Simulation summary

Within r2SCAN meta-GGA, Ru-99 Moessbauer spectrometry of TaRuRhGe [I-4m2] is found to have a Ru Mössbauer shift δ (w.r.t. Ru metal) of -0.39 mm/s, a quadrupole coupling eQV_zz at the Ru site of -0.14 mm/s, a principal EFG component Vzz at the Ru site of -1.81 ×10²¹ V/m² and a Ru-site field-gradient asymmetry parameter of 0.00.
Within r2SCAN meta-GGA, Ru-99 Moessbauer spectrometry of V2Ru [C2/m] is found to have a Ru Mössbauer shift δ (w.r.t. Ru metal) of 0.20 mm/s, a quadrupole coupling eQV_zz at the Ru site of 0.20 mm/s, a principal EFG component Vzz at the Ru site of 2.57 ×10²¹ V/m² and a Ru-site field-gradient asymmetry parameter of 0.67.